{"compound": "BPSG with an atomic ratio B:P:Si = 3:2:14 (modeled as Si28B6P4O75)", "system": "one He atom, TS structure at the bottleneck window of one cell, a ring made up of 7 Si, 1 B, 3 P and 11 O, centered 2.42 Å from the nearest atom of the guest-free glass, shortest contact r(He···O) = 2.48 Å", "method": "r²SCAN+rVV10", "remark": "the glass is a bond-switching model", "Bader charge of He [e]": -0.01, "largest displacement of an atom of the glass [Å]": 0.19, "strain energy of the glass [eV]": 0.02}
{"compound": "amorphous SiO2 with 1.4 free OH per nm²", "system": "etch step (*O)3SiF + HCl(g) → (*O)2SiClF + *OH (HCl breaking the Si-O back bond), at the Si that starts bonded to F at 1.58, O at 1.63, O at 1.63 and O at 1.65 Å, whose 1.65 Å bond breaks, 1.45 nm² cell", "method": "transition-state theory on HSE06-D3(BJ)//r²SCAN+rVV10 with a ωB97M-V cluster correction", "remark": "r2SCAN+rVV10 missed its lab check on barriers; one patch of a glass that a learned potential made; one site of one small amorphous model; other bonds change too; the surface is metastable, as it has a lower form", "log10 of the rate of crossing the barrier in s⁻¹ (from the gas at 1 Torr, per free site, 25 °C)": -16.4, "log10 of the rate of crossing the barrier in s⁻¹ (from the gas at 1 Torr, per free site, 250 °C)": -8.4, "log10 of the rate of crossing the barrier in s⁻¹ (from the gas at 1 Torr, per free site, 600 °C)": -4.1, "log10 of the rate constant of crossing the barrier in s⁻¹ (from the adsorbed state, 25 °C)": -12.5, "log10 of the rate constant of crossing the barrier in s⁻¹ (from the adsorbed state, 250 °C)": -1.9, "log10 of the rate constant of crossing the barrier in s⁻¹ (from the adsorbed state, 600 °C)": 3.7}
{"compound": "orthorhombic tantalum(V) nitride", "system": "Sn substitutional on Ta, Wyckoff position 8f, coordinated by 6 N at 2.09 Å on average", "method": "r²SCAN with HSE06 band edges", "remark": "this method missed its lab check", "highest stable charge [e]": 3, "lowest stable charge [e]": -1}
{"compound": "amorphous HfO2 surface bearing 6.7 OH groups per nm²", "system": "reaction Hf(NMe2)4 → HfC8H24N4(H)* (in which the surface's O-H bond parts, with what it took from the surface in brackets; Hf(NMe2)4 = tetrakis(dimethylamido)hafnium) at a full inhibitor layer of methanethiol (bound by MeSH + OH* → CH3S* + H2O; 3.3 per nm²), less one molecule per cell,, A = 1.19 nm², P = 10 Pa", "method": "transition-state theory on r²SCAN+rVV10", "remark": "not checked against measurements; one patch of a glass that a learned potential made; the product can fall back, so it assumes a further step that takes 1 s; with estimated vibrations", "log10 of the net rate per site in s⁻¹, ignoring competing reactions (150 °C)": -0.4, "log10 of the net rate per site in s⁻¹, ignoring competing reactions (250 °C)": -4.3, "log10 of the net rate per site in s⁻¹, ignoring competing reactions (350 °C)": -7.0}
{"compound": "gas-phase reaction AlBr3 → AlBr2 + Br", "method": "PBE0-D3(BJ)", "Al-Br distance to the leaving ligand in the reactant [Å]": 2.225, "total Wiberg-Mayer bond order to the leaving ligand": 1.03, "relaxed force constant of the bond that breaks [N/m]": 229, "Bader charge on the leaving ligand in the reactant [e]": -0.77, "electronic dissociation energy to unrelaxed fragments [kJ/mol]": 413}
{"compound": "C40 NbSi2(0001)/C40 NbSi2(0001) interface with 6.7 × 10¹⁴ O atoms/cm²", "system": "sequence from the lowest layer up, close-packed atomic rows parallel to each other", "method": "RPBE", "remark": "the same calculation in r2SCAN missed its lab check; an idealized interface; the parted faces rebuild", "work of separation (at the weakest cut) [J/m²]": 1.60}
{"compound": "gas-phase reaction SiF4(NCMe) → SiF4 + MeCN", "system": "NCMe: acetonitrile", "method": "ωB97M(2)//PBE0-D3(BJ)", "remark": "not checked against measurements; a ligand is only loosely held", "bond dissociation enthalpy at 298 K [kJ/mol]": 11.1}
{"compound": "yttrium- and titanium-doped Pca2_1 ZrO2 with the two dopants on 12.5% and 6.25% of the cation sites respectively and 3.12% of the O sites vacant for charge compensation", "system": "zero pressure, one Zr26Y4Ti2O62 SQS", "method": "DFT (PBEsol)", "remark": "not checked against measurements; the polar phase is strongly distorted", "Hill bulk modulus [GPa]": 199, "Hill shear modulus [GPa]": 84}
{"compound": "water-induced Si–H bond rupture in Si(GeH3)2(OH)–H, a cluster model for SiGe, in aqueous solution", "system": "associative pathway in pure water, 3 extra explicit H2O", "method": "B3LYP-D4/C-PCM", "remark": "this method missed its lab check", "Gibbs energy rise at 25 °C (between the two points that set ωB97M-V's barrier) [kJ/mol]": 111.6}
{"compound": "hydroxylated monoclinic ZrO2(-111) facet bearing 4.5 bridging OH groups per square nanometer", "system": "reaction Ru(tmm)(CO)3 → Ru(tmm)(CO)2* + CO (Ru(tmm)(CO)3 = tricarbonyl(trimethylenemethane)ruthenium) at a full inhibitor layer of (dimethylamino)trimethylsilane (bound by SiMe3(NMe2) + H* → SiC3H9* + C2H7N; 3.0 per nm²), less one molecule per cell,, 1.33 nm² supercell", "method": "optB88-vdW//r²SCAN+rVV10", "remark": "not checked against measurements", "reaction energy (from the separated reactants to the adsorbed products) [eV]": 0.65, "reaction energy (from the separated reactants to the separated products) [eV]": 0.66}
{"compound": "amorphous In-Ga-Zn oxide (In:Ga:Zn = 2:1:1)", "system": "O atom (bonded to 2 In and 1 Zn; to 2 In, 1 Ga and 1 Zn without the defect; 2.85 Å from the defect) at an O vacancy (charge +2; the missing O was bonded to 4 In; nearest metals In at 2.1 Å, In at 2.5 Å, In at 2.6 Å, In at 2.7 Å and Zn at 3.6 Å)", "method": "HSE06 on r²SCAN geometries", "remark": "such values missed their lab check; a learned potential made the glass", "quadrupole coupling C_Q of ¹⁷O [MHz]": 3.33}
{"compound": "gas-phase ligand exchange Pt(acac)2 + AlH(CH3)2 → PtH(acac) + Al(acac)(CH3)2", "system": "acac: acetylacetonate", "method": "transition-state theory with Eckart tunneling on ωB97M-V//ωB97X-D3(BJ)", "remark": "not checked against measurements; overstated, as the saddle lies below the reactants; the pair may be trapped as a complex", "log10 of the reaction probability per collision (100 °C, high-pressure limit)": -2.7, "log10 of the reaction probability per collision (200 °C, high-pressure limit)": -3.3, "log10 of the reaction probability per collision (300 °C, high-pressure limit)": -3.7, "log10 of the reaction probability per collision (400 °C, high-pressure limit)": -3.9}